First-principles data

- tetragonal Ti₈FeCo₇ (space group I4/mmm), short dopant–dopant distance: r2SCAN closest separation of the Fe atom pair 2.996 Å
- monoclinic FeCo₁₁Ni₃Cu₃ (space group Cm), short dopant–dopant distance: r2SCAN closest separation of the Fe atom pair 2.633 Å
- monoclinic Ti₇FeIn₄N₄ (space group C2/m), short dopant–dopant distance: r2SCAN closest separation of the Fe atom pair 2.844 Å
- tetragonal Cd₂₅Fe₂S₂₇ (space group I4mm), middle pair: r2SCAN closest separation of the Fe atom pair 5.863 Å
- monoclinic Ir₉FeSn₈ (space group C2/m), short dopant–dopant distance: PBEsol closest separation of the Fe atom pair 3.361 Å